DFT results

HfZrO4 (Pc), Ta on Hf's site next to a vacancy of O, polar orthorhombic phase, Hf and Zr in alternate (001) planes, charge -2, spin 1/2, on the O site with 1 Hf and 2 Zr at a mean 2.11 Å, about C1 symmetry, nucleus: Zr with 6 O at 2.16 to 2.46 Å and 1 Ta at 2.83 Å, 2.83 Å from the atom with the most spin by DFT-HSE06 (remark: hardly checked against measurements for such a metal; the isotropic part lacks core polarization) => ⁹¹Zr anisotropic hyperfine coupling constant b (A∥ = a + 2b) 3.86 MHz
amorphous In-Ga-Zn oxide (In:Ga:Zn = 1:3:6), Zn atom (bonded to 4 O; 3.77 Å from the defect) at an O vacancy (charge 0; the missing O was bonded to 1 Ga and 2 Zn; nearest metals Zn at 1.3 Å, Ga at 1.6 Å, Ga at 2.8 Å, Zn at 2.9 Å and Zn at 3.4 Å) by DFT-r2SCAN (remark: not checked against measurements; a learned potential made the glass; with the core hole its sign may differ) => Zn 1s BE shift (initial state only) vs. mean Zn BE of the defect-free film 0.24 eV, initial-state ΔBE(Zn 1s) vs. the same atom without the defect -0.05 eV
(001)-oriented silicon with a chemisorbed hydrogen adlayer (2×1 reconstruction), reaction GaCH3(g) + H* → GaH(CH3)* (insertion in a surface bond) at a surface Ge atom next to Ge, 2.36 nm² supercell by r2SCAN+rVV10 => equilibrium length of the product's newly created Ga-Ge bond 2.43 Å, equilibrium length of the product's newly created Ga-H bond 1.56 Å
amorphous indium gallium zinc oxide with an atomic ratio of In:Ga:Zn = 2:1:3, O atom (bonded to 3 In and 1 Zn; 3.45 Å from the defect) at interstitial H (charge +1; as a hydroxyl; nearest metals In at 2.7 Å, In at 2.8 Å, Zn at 2.8 Å, Zn at 2.8 Å and Ga at 3.1 Å) by DFT-r2SCAN (remark: not checked against measurements; a learned potential made the glass; includes a lasting rearrangement of the glass; without the cell's charged background, about 0.2 eV higher per unit of positive charge; with the core hole its sign may differ) => O 1s BE shift (initial state only) vs. mean O BE of the defect-free film 0.28 eV, initial-state ΔBE(O 1s) vs. the same atom without the defect 0.02 eV
bare GeO2(110) in the rutile structure, ordered monolayer of the phosphonic acid C8H19O3P (R-PO(OH)2 → RPO3H* + H*, R = octyl, H* on a surface anion), packing density 2.8 molecules/nm², 1 per supercell by BEEF-vdW on rev-vdW-DF2 geometries (remark: not checked against measurements; sensitive to the slab's thickness) => energy change per molecule on reaction of the gas with the uncoated surface (negative if energy is released) -2.73 eV
ScAl (Pm-3m), Cd on Sc's site, rich limits set by the pure elements or spontaneous vacancies, ignoring other compounds by RPBE on r2SCAN geometries (remark: not checked against measurements) => heat of solution of bulk cadmium at the Sc-rich limit 1.18 eV, heat of solution of bulk cadmium at the Al-rich limit 0.32 eV
amorphous indium gallium zinc oxide with an atomic ratio of In:Ga:Zn = 2:3:1, O atom (bonded to 3 Ga; 3.62 Å from the defect) at an O vacancy holding one H (charge +1; as H on metal; the missing O was bonded to 1 In, 1 Ga and 1 Zn; nearest metals In at 1.7 Å, Zn at 2.1 Å, Ga at 2.4 Å, In at 3.2 Å and In at 3.4 Å) by LAK on r2SCAN geometries (remark: such values missed their lab check; a learned potential made the glass; includes a lasting rearrangement of the glass) => nuclear quadrupole coupling constant C_Q of ¹⁷O 5.67 MHz
a regular Si-N bond near the interface of Si3N4 on the polar faces of Al0.25Ga0.75N, 1.1 Å into the amorphous Si3N4 from interface 2, the N face, (000-1), of Al0.25Ga0.75N against Si3N4, total charge 0, reaction: Si-N + H2O → Si-OH + H-N by r2SCAN+rVV10 (remark: one path at one site in one model; the bonds that change differ from those named; an end point may not be fully relaxed; may include a change elsewhere in the stack; more than one step, with one saddle converged; not checked against measurements) => ETS − E(site⁰) − E(H2O, gas) 1.54 eV